First-principles data

B3LYP-D4/C-PCM with 12 explicit outer waters predicts that [Ce(C₆H₆O₇)(H₂O)₆]⁺ dissolved in water (capped square antiprismatic, doublet, ligand bound by 1 alcohol OH and 2 carboxyl O, protonated at carboxyl O and coordinated alcohol O; ligand, in any protonation state: citrate) has a Ce–O(ligand carboxyl) bond distance (mean) of 2.463 Å, a d_mean(Ce–OH_alc) of 2.688 Å, an average Ce–OH₂ bond length of 2.631 Å, a no. of H-bonds donated to outer H₂O of 10 and a no. of H-bonds accepted from outer H₂O of 6.